{"compound": "Mn at the Σ3 (111)[1-10] symmetric tilt grain boundary in fcc Ir", "system": "one solute atom per 0.77 nm²", "method": "DFT-r2SCAN", "remark": "this method missed its lab check", "segregation energy from a substitutional site in bulk Ir (negative if bound) (most stable site) [eV]": -0.14}
{"compound": "Mn at the Ir(111)/TaN(0001) coincidence interface with N-terminated WC-type TaN", "system": "most stable interstitial configuration, interfacial area of 1.02 nm² per solute, 16:13 surface-cell matching, rotated 13.9°, strains of 2.7% and 2.7% applied to TaN", "method": "DFT-r2SCAN", "remark": "not checked against measurements; an idealized interface, with no sites tried inside the TaN", "segregation energy from a substitutional site in bulk Ir (negative if bound) [eV]": -0.88}
{"compound": "interfacial Mn in the Ir(111)/two-layer graphene coincidence supercell", "system": "Ir-site substitution (most compressed site), one solute atom every 0.83 nm², 13:16 lattice match of surface cells, rotated 13.9°, graphene under -0.5% and -0.5% strain", "method": "r²SCAN+rVV10", "remark": "not checked against measurements; an idealized interface, with no sites tried inside the graphene", "segregation energy from a substitutional site in bulk Ir (negative if bound) [eV]": -0.36}
{"compound": "Cr segregant at the O-terminated Ir(111)/SiO₂(0001) coincidence interface (SiO₂ as α-quartz)", "system": "area per solute 0.83 nm², supercell with 13:4 surface cells, rotation angle 13.9°, in-plane strains in SiO₂ of -0.4% and -0.4%", "method": "RPBE", "remark": "not checked against measurements; an idealized interface, with no sites tried inside the SiO2; the partner has distorted", "segregation energy from a substitutional site in bulk Ir (negative if bound) (most stable site) [eV]": -0.93}
{"compound": "interfacial Al at coincident Ir(111)/w-AlN(0001̄) (N-terminated)", "system": "substitutional at the Ir site under greatest compression, 0.77 nm² per solute, 4:3 supercell matching, rotation 30°, in-plane strain in AlN of 1% and 1%", "method": "DFT-r2SCAN", "remark": "not checked against measurements; an idealized interface, with no sites tried inside the AlN", "segregation energy from a substitutional site in bulk Ir (negative if bound) [eV]": 0.31}